Calculated properties

1. decomposition of surface-bound Ni(CH$_2$CHCH$_2$)(CH$_2$CHCH) to surface-bound Ni(CH$_2$CHCH$_2$) and CH$_2$CHCH on aluminum-terminated NiAl(100): r2SCAN+rVV10//rev-vdW-DF2 (remark: this method puts whole depositions too far uphill) reaction energy (each species adsorbed separately) -0.30 eV
2. reaction Hf(cyclo[CCHCHCHCH])Cl* → Hf(cyclo[CCHCHCHCH])* + Cl* on Hf/N-terminated HfN(100): RPBE//rev-vdW-DF2 (remark: this method puts whole depositions too far uphill) reaction energy (each species adsorbed separately) 0.72 eV
3. LiF (100), ligand transfer F* + Zn(acac)2 → acac* + ZnF(acac), which hands acac to a top Li atom (originally bonded to 5 F), 1.18 nm² slab cell: RPBE//r2SCAN+rVV10 (remark: not checked against measurements; the ligand ends on another atom) reaction energy (from the separated reactants to the separated products) 1.62 eV
4. Ge(111), with one H on each top Ge atom, etch step (*Ge)SiCl3 + H(g) → *Ge• + SiHCl3(g) (H• breaking the last Si-Ge back bond, from the Si side), 1.25 nm² cell: HSE06-D3(BJ)//r2SCAN+rVV10 with a CCSD(T) cluster correction (remark: not checked against measurements) reaction energy (from the separated reactants to the separated products) -0.87 eV, reaction energy (from the separated reactants to the adsorbed products, before desorption) -1.29 eV, desorption energy of the gaseous product 0.42 eV
5. ScBr$_3$* + H* → ScBr$_2$* + HBr* step on Sc/Si-terminated ScSi(010) in the c < a < b axis setting: optB88-vdW//rev-vdW-DF2 (remark: this method puts whole depositions too far uphill) reaction energy (each species adsorbed separately) 3.23 eV
6. dissociation of adsorbed HCHO into adsorbed HCO and H on Ir(111) with 1.9 preadsorbed Cp ligands per nm², slab cell with a surface area of 1.61 nm²: r2SCAN+rVV10//rev-vdW-DF2 (remark: not checked against measurements; the layer has a lower arrangement that the search missed) reaction energy (each species adsorbed separately) -0.67 eV
7. InF$_3$ (01-12), ligand transfer F* + SiCl4 → Cl* + SiFCl3, which hands Cl to a top In atom (originally bonded to 6 F; already with 1 Cl in place of as many F), 1.17 nm² slab cell: HSE06-D3(BJ)//r2SCAN+rVV10 (remark: not checked against measurements; other bonds change too) reaction energy (from the separated reactants to the adsorbed products, before desorption) -0.87 eV
8. the reaction HCOOH* → HCO* + OH* on Rh(111) precovered with 3.0 CH2CHCH2 per nm², 1.01 nm² cell: RPBE//rev-vdW-DF2 (remark: not checked against measurements) reaction energy (each species adsorbed separately) 0.40 eV